Computed values

According to optB88-vdW//r2SCAN+rVV10, the reaction BuSH → SBu* + H* (by S-H scission, opening one of the surface's Si-O bonds; BuSH = butanethiol) on OCH3-functionalized α-cristobalite SiO2(101) (4.9 groups nm⁻²) (simulation cell cross-section 1.63 nm²) (remark: r2SCAN+rVV10 missed its lab check on barriers) has an activation barrier (from the adsorbed state) of 1.90 eV and a transition-state energy (relative to the separated reactants) of 1.28 eV.